With r2SCAN-L, we obtain for the neutral V(N) defect (next to 6 Ta) in Ta5Nb3C2N2 (P3m1, No. 156) (simulation box of 48 atoms) a density of electronic states g(E) within roughly 0.4 eV on either side of the Fermi level of 0.464 states/eV per atom.